| Compound | Symmetry | System | Functional | Remark | Result | lab value |
|---|---|---|---|---|---|---|
| RhSbS | P213 | - | HSE06, with r2SCAN's spin-orbit correction | - | calculated band gap in the photodiode 1.46 eV | - |
| (112)-oriented Y2B4C surface | Immm | - | DFT (r2SCAN) | - | work function 3.02 eV | - |
| Fe3Ni12Zn | Im-3m | - | DFT (r2SCAN) | - | bulk modulus 205 GPa | - |
| CaGa4O7 | C2/c | temperature: 300 | Boltzmann equation in the hybrid HSE06 | - | mean lattice thermal conductivity at 300 K by the Boltzmann equation in HSE06 8.45 W/(m K); lattice thermal conductivity in its worst direction at 300 K by the Boltzmann equation in HSE06 7.14 W/(m K); ratio of the best direction's lattice thermal conductivity to the worst's at 300 K by the Boltzmann equation in HSE06 1.55; mean width of the phonons, as a share of their frequency, at 300 K by the Boltzmann equation in HSE06 1.20 %; share of the lattice thermal conductivity that is tunnelling between modes at 300 K by the Boltzmann equation in HSE06 5.39 % | - |
| Th2Fe17 | R-3m | - | DFT (r2SCAN) | - | shear modulus 57 GPa; Young's modulus 149 GPa | - |
| hexaindium heptasulfide | P21/m | - | r2SCAN+rVV10 | - | lattice thermal conductivity in its best direction at 300 K by the Boltzmann equation in r2SCAN 1.28 W/(m K) | - |
| CaCdZn2Se4 | I-4 | - | r2SCAN+rVV10 | - | density 4.68 g/cm³; energy above competing phases 122 meV/atom; cohesive energy 3.27 eV/atom | - |
| RbCuBr2 | Cmcm | - | hybrid DFT (HSE06) | - | calculated band gap 3.06 eV | - |
| Ruddlesden-Popper Sr3Fe2O6 | I4/mmm | - | DFT (r2SCAN) | - | shear modulus 61 GPa; Young's modulus 155 GPa | - |
| defect chalcopyrite zinc gallium telluride | - | temperature: 300 | DFT (r2SCAN) | - | lattice thermal conductivity along c at 300 K by the Boltzmann equation in r2SCAN 6.22 W/(m K) | - |
| MgHg12 | Im-3 | - | DFT (PBEsol) | - | shear modulus 5 GPa; Young's modulus 14 GPa | - |
| (021)-oriented Ca3ZnAl surface | Cmcm | - | r2SCAN+rVV10 | perhaps lowered by a distortion | surface energy 0.68 J/m² | - |
| tausonite (strontium titanium oxide) | - | - | hybrid DFT (HSE06) | - | net magnetic moment 0.00 μB per atom | - |
| Ag2In2SiSe6 | Cc | - | strained cells' stresses (r2SCAN+rVV10) | - | longitudinal modulus, as AMSET was given it 59 GPa | - |
| (11-1)-oriented β-tantalum oxide nitride surface | P21/c | - | DFT (r2SCAN) | - | surface energy 1.44 J/m² | - |
| pyrite-type platinum dibismuthide | Pa-3 | - | DFT (r2SCAN) | - | shear modulus 33 GPa; Young's modulus 90 GPa | - |
| Tb4PtZn3 | P4/mmm | - | DFT (r2SCAN) | - | shear modulus 37 GPa; Young's modulus 95 GPa | - |
| Ge(CO3)2 | Pa-3 | - | DFT (r2SCAN) | - | bulk modulus 106 GPa | - |
| zinc telluride | F-43m | - | r2SCANh | - | formation energy -0.62 eV per atom | formation enthalpy -117.6 kJ/mol |
| Sr2Au5Zn5 | Pmmm | - | r2SCAN, with independent particles | - | film's extinction coefficient k at 248 nm 1.74; film's refractive index n at 248 nm 1.55 | - |
| alpha-magnesium pyrovanadate | - | - | Boltzmann equation in r2SCAN | - | share of the lattice thermal conductivity that is tunnelling between modes at 300 K by the Boltzmann equation in r2SCAN 8.93 %; ratio of the best direction's lattice thermal conductivity to the worst's at 300 K by the Boltzmann equation in r2SCAN 1.21; lattice thermal conductivity in its worst direction at 300 K by the Boltzmann equation in r2SCAN 6.12 W/(m K); mean width of the phonons, as a share of their frequency, in r2SCAN at 300 K 1.4 %; mean lattice thermal conductivity at 300 K by the Boltzmann equation in r2SCAN 6.94 W/(m K) | - |
| Hf5VSi4 | P4/m | - | DFT (r2SCAN) | - | density 10.15 g/cm³; energy above competing phases 30 meV/atom; cohesive energy 6.31 eV/atom; states at Fermi level 0.39 per eV per atom | - |
| Mg3CdSe4 | P-43m | - | DFT (r2SCAN) | - | bulk modulus 50 GPa | - |
| HfCuSiAs | P4/nmm | - | DFT (PBEsol) | - | net magnetic moment 0.00 μB per atom | - |
| HfSbTe | Immm | - | hybrid DFT (HSE06) | - | free path beyond which half of the heat is carried at 300 K by the Boltzmann equation in HSE06 41.3 nm; share of the heat-carrying phonons' scattering that is by four-phonon collisions at 300 K by the Boltzmann equation in HSE06 6.5 % | - |
| Y4Se3S | I4/mmm | - | DFT (r2SCAN) | - | volume 23.2 Å³ per atom | - |
| MgSnAsP | I212121 | - | DFT (r2SCAN) | - | electronic permittivity by r2SCAN 8.89 | - |
| PbZr2O6 | P-31m | - | hybrid DFT (HSE06) | - | calculated least direct gap 3.14 eV | - |
| Ca3Mo2O7 | Cmc21 | - | r2SCAN, with PBEsol+U's ε∞ | - | largest coupling of a longitudinal thickness vibration 0.5 %; largest longitudinal piezoelectric voltage coefficient 32.8 mV m/N; largest harvesting figure e31,f²/ε 2.2 GPa; largest coupling of a shear thickness vibration 1.0 % | - |
| LiGaTeS | I212121 | - | r2SCAN+rVV10 | - | lattice thermal conductivity in its best direction at 300 K by the Boltzmann equation in r2SCAN 5.71 W/(m K) | - |
| Sr3Cu4Zn4 | Immm | - | DFT (r2SCAN) | - | density 5.77 g/cm³; energy above competing phases 83 meV/atom; cohesive energy 2.54 eV/atom; states at Fermi level 0.45 per eV per atom | - |
| Mg5OS4 | I-4m2 | - | DFT (r2SCAN) | - | shear modulus 26 GPa; Young's modulus 69 GPa | - |